pseudobrookite Sc2TiO5; r2SCAN+U+rVV10; calculated smallest direct band-gap energy Eg,dir 3.84 eV